First-principles data

ordered Mg0.2Zn0.8O in #160, pressure: 20 GPa by PBEsol -> volume change -10.58 %
FeNi2O3 in #164, (10-10) biaxial strain, ε = +0.8% by vdW-DF-C09 (remark: not the ground state) -> DOS within ~0.2 eV of EF 1.020 states/eV per atom, electron spin polarization in an energy window around EF -36.53 %, maximum atom-resolved spin moment 3.534 Bohr magnetons, strain energy per atom 0.481 meV/atom, mean in-plane stress σ∥ (positive = tensile) 1.239 GPa